Calculated properties

At the r2SCAN level, the (11-20) facet of NaTeO3 [R3, No. 146] shows a surface energy σ of 0.47 J/m2.
According to r2SCAN, the (100) surface of SrPbLa2Ga2O8 [P21] has a surface energy σ of 0.91 J/m2.
At the r2SCAN level, the (101) surface of NiCd [P4/mmm] (no spin) shows a surface energy σ of 1.19 J/m2.
According to r2SCAN, the (021) facet of Fe5CoB2 [Pmn2_1, No. 31] has a surface energy σ of 2.59 J/m2.
At the r2SCAN level, the (101) facet of CoPt [Pmma, No. 51] shows a surface energy σ of 2.04 J/m2.
At the r2SCAN level, the (001) facet of Cs4Hg3ZnIn2Al2Te12 [C2/c, No. 15] shows a surface energy σ of 0.15 J/m2.
At the r2SCAN level, the (100) facet of Pb4Zr3TiO12 [Pm, No. 6] (remark: may be polar) shows a surface energy σ of 1.06 J/m2.
According to r2SCAN, the (100) surface of Hf2ZrN4 [Fd-3m] (remark: may be polar) has a surface energy σ of 2.31 J/m2.